Calculated properties

| formula | space group | case | method | result |
|---|---|---|---|---|
| Y2PtPd5 | Pbam | neutral Kr interstitial, 32-atom cell | GGA-PBEsol | greatest distance moved by any host atom 1.286 angstrom |
| CdNiF₄ | Cmmm | (010) face, 10.4 Å thick | HSE | mean nearest-neighbor separation 2.058 angstrom; film thickness (nucleus to nucleus) 9.475 angstrom; minimum interatomic distance 1.971 angstrom |